First-principles data

BaPr₂Sc₂O₇ (space group P4₂/mnm), Ba monovacancy (V_Ba) by HSE (remark: further charges may be stable; 4f levels left out) => (-/2-) level relative to the valence band maximum 0.80 eV, (-/2-) level's depth below the conduction band minimum 4.37 eV
ZnGaAsS (space group R3m), substitutional F impurity at the S site (F_S), growth conditions most conducive to defect formation by r²SCAN with HSE06 band edges => ΔHf (EF = E_VBM + Eg/2) 1.38 eV
ordered Mg₀.₅Zn₁.₅Hf (space group P4/mmm), (101) facet, top layer HfZn, then MgZn by r²SCAN => specific surface energy 1.73 J m-2
cotunnite-type CaH2 (space group Pnma), H vacancy, site 4c at 0.36 0.25 0.43, in the growth that favours it most by r²SCAN with HSE06 band edges (remark: further charges may be stable) => defect formation energy ΔHD,q (q = +1, EF = EV) -2.32 eV, defect formation energy ΔHD,q (q = 0, EF = EV) 0.41 eV, defect formation energy ΔHD,q (q = -1, EF = EV) 4.39 eV
ScHfN2 (space group P4/mmm) by r²SCAN => E_f -2.11 eV per atom
tetragonal potassium tetrahydroborate, substitutional Ba impurity at the K site (Ba_K) by r²SCAN with HSE06 band edges => (+/0) level relative to the valence band maximum 6.17 eV, donor ionization energy (+/0) 1.23 eV
NdCuS₂ (space group P2₁/c), substitutional F impurity at the S site (F_S), Wyckoff position 4e (0.09, 0.73, 0.5), at the chemical potential limit most favorable to the defect by r²SCAN with HSE06 band edges => ΔHf (EF = E_VBM + Eg/2) 1.41 eV
delta′-strontium metasilicate, Si self-interstitial (Siᵢ), growth conditions most conducive to defect formation by r²SCAN with HSE06 band edges => defect formation energy ΔHD,q (q = -2, EF = EV) 14.96 eV
KNa₂O(OH) (space group I4mm), Na self-interstitial (Naᵢ), growth conditions most conducive to defect formation by r²SCAN with HSE06 band edges => ΔHf (EF = E_VBM + Eg/2) 0.50 eV
La₄Si₂O₇Se₃ (space group I4₁/amd), substitutional F impurity at the O site (F_O), on the 32i (0.12, 0.11, 0.04) site by HSE => (+/-) level relative to the valence band maximum 2.65 eV, (+/-) level's depth below the conduction band minimum 0.68 eV
CsNa₂Si₁₇ (space group Fd3̄m), (110) facet, top layer CsNaSi₅, then Si by r²SCAN => WF 3.26 eV
K₂Ag₄S₃ (space group C2/m), S monovacancy (V_S), Wyckoff 4i, x = 0.03, y = 0, z = 0.78, growth conditions giving the defect its lowest formation energy by r²SCAN with HSE06 band edges (remark: further charges may be stable) => defect formation energy ΔHD,q (q = +2, EF = EV) 0.87 eV, defect formation energy ΔHD,q (q = +1, EF = EV) 1.19 eV, defect formation energy ΔHD,q (q = 0, EF = EV) 1.49 eV
YGa₂ (space group P6/mmm), (0001) facet, top layer 2 Ga, then Y by r²SCAN => WF 4.41 eV
ordered Mg₀.₂₅Zn₀.₇₅O (space group Pmn2₁), Mg vacancy diffusion, ion charge: 2, path: the easiest that leads in all three directions by r²SCAN on a learned potential's paths => migration energy for three-dimensional diffusion on the ion's own sublattice alone 5.44 eV
BaZr₀.₇₅Nb₀.₂₅O₃ (space group Pm3̄m), configurationally random alloy by r²SCAN => E_f -3.46 eV per atom
CuPt-ordered InGaAs2 (space group R3m), (01-18) surface, ending in As over InGaAs and, on the other side, ending in InGaAs over As by r²SCAN+rVV10 => γ_avg 0.72 J m-2, mean tensile surface stress averaged over in-plane directions 0.7 N/m
ordered AgTe₀.₅S₁.₅ (space group Cc), neutral Ag monovacancy (V_Ag), Wyckoff position 4a at (0.0, 0.28, 0.46), Ag-rich limit by r²SCAN => energy of formation 1.06 eV
MgB4 (space group Pnma), B and Mg on each other's sites, charge: 0 by r²SCAN (remark: ends as another defect, in which an exchanged atom lies far from the site that it was given) => swap energy ΔE_swap for two nearby atoms 7.02 eV
Y₂Mo₀.₂₅Ti₁.₇₅O₇ (space group Fd3̄m), configurationally random alloy by r²SCAN+U => average first-neighbour Mo–O interatomic distance 2.03 Å, average first-neighbour Ti–O interatomic distance 1.96 Å
diamond-cubic silicon, interstitial Sn diffusion, +2 charge state by r²SCAN => 3D migration barrier 1.32 eV
CaMgB₁₄ (space group Imma), (011) facet, top layer CaB₂, then 2 B, from the bulk band edges by r²SCAN => IP 4.85 eV
4H-SiC (space group P63mc), Al on Si's site next to interstitial F by HSE => E_bind for Fermi energy at the valence band edge (energy cost of separating the pair) 1.09 eV, E_bind for Fermi energy at mid-gap (energy cost of separating the pair) -0.01 eV, E_bind for Fermi energy at the conduction band edge (energy cost of separating the pair) -0.15 eV, E_bind for neutral pair from neutral constituents (energy cost of separating the pair) 2.97 eV
PrI₂Cl (space group Cmcm) by r²SCAN+rVV10 => mean atomic volume 35.4 A^3/atom
C₁₀H₁₈O₄Sn₂ (space group P1̄), (011) facet, top layer 2 H, then H (out of H₂C₂O), C (out of H₂C₂), C (out of H₂C), a half-occupied layer of H, SnH₂, a half-occupied layer of H, H, 2 H (out of H₂C), H₂C (out of H₂C₂), HC₂O (out of H₂C₂O), H and HO, from the bulk band edges by r²SCAN+rVV10 => IP 4.76 eV